wurtzite AlN (P63mc), O on N's site next to Y on Al's site, charge +1 by DFT (r2SCAN) (remark: such values missed their lab check, which had only other elements) -> Al 2p core-electron binding energy shift ΔCEBE referenced to defect-free bulk (initial-state model, mean of 3 atoms at a distance of 2.4 Å from the defect centre) 1.03 eV, Al 2p E_B(defective) − E_B(pristine) in the initial-state picture for an atom 3.4 Å from the defect centre 0.41 eV, Al 2p E_B(defective) − E_B(pristine) in the initial-state picture for an atom 4.7 Å from the defect centre 0.71 eV